Computed values

SrMnV2O8 (space group P21/m) was studied in PBE+U, where its largest local magnetic moment (spin contribution) equals 3.010 μB.

Within PBE, Mn2ZrTiO6 (space group R3) (remark: not the ground state) is found to have a largest local magnetic moment (spin contribution) of 4.423 μB.

Ir3NiO6 (space group Cmmm) was studied in PBE+U, where its largest local magnetic moment (spin contribution) equals 1.780 μB.

Within PBEsol, KYCu2O4 (space group Amm2) (remark: doubtful) is found to have a largest local magnetic moment (spin contribution) of 0.139 μB.

Mn2AlO4 (space group Imma) ((001)-plane biaxial strain: +1.5%) was studied in PBE (remark: doubtful: differences from other cells or methods may come from unequal k-meshes, smearings or other settings), where its largest local magnetic moment (spin contribution) equals 3.563 μB.

K2NiP2O7 (space group P21212) was studied in r²SCAN, where its largest local magnetic moment (spin contribution) equals 1.700 μB.

MnTiO2Br2 (space group Pmm2) was studied in r²SCAN, where its largest local magnetic moment (spin contribution) equals 4.444 μB.

Within PBE+U, BaZn3Mn4O12 (space group Im-3) is found to have a largest local magnetic moment (spin contribution) of 3.370 μB.

Within r²SCAN, La2FeScO6 (space group P4/mmm) (under 10 GPa pressure) (remark: doubtful) is found to have a largest local magnetic moment (spin contribution) of 2.294 μB.

Within PBE+U, BaScMnO4 (space group Pnma) is found to have a largest local magnetic moment (spin contribution) of 3.760 μB.

Within r²SCAN, Co2AlO4 (space group Imma) is found to have a largest local magnetic moment (spin contribution) of 2.620 μB.

Pb2TiNbO6 (space group P4/mmm) was studied in LAK (remark: doubtful), where its largest local magnetic moment (spin contribution) equals 0.412 μB.

Within PBE+U, Gd6Hf3W4Fe (space group P63/mmc) is found to have a largest local magnetic moment (spin contribution) of 6.990 μB.

MnSbSe2I (space group C2/m) (alternating spin-up and spin-down (001) planes) was studied in PBEsol, where its largest local magnetic moment (spin contribution) equals 4.220 μB.

Within PBE+U, K2Fe2O3 (space group I213) is found to have a largest local magnetic moment (spin contribution) of 3.650 μB.

bismuth iron oxide (BiFeO3) (space group P4mm) ((001)-plane biaxial strain: +1.6%) was studied in rev-vdW-DF2, where its largest local magnetic moment (spin contribution) equals 3.671 μB, its E_strained − E_unstrained equals 3.855 meV/atom and its mean in-plane normal stress in the tension-positive convention equals 2.990 GPa. Measurements on unstrained BiFeO3 (R3c) find an ordered moment of 3.8 μB (for Fe, approximate).